{"compound": "C12H15Cl2O4P", "space_group": "P2_1, no. 4", "method": "r²SCAN", "non-SOC r2SCAN band gap [eV]": 4.27}
{"compound": "hexagonal zinc indium sulfide", "space_group": "P-3m1, no. 164", "method": "r²SCAN", "non-SOC r2SCAN band gap [eV]": 0.53, "experimental value": "ZnIn2S4 (phase not stated): band gap 2.2 eV"}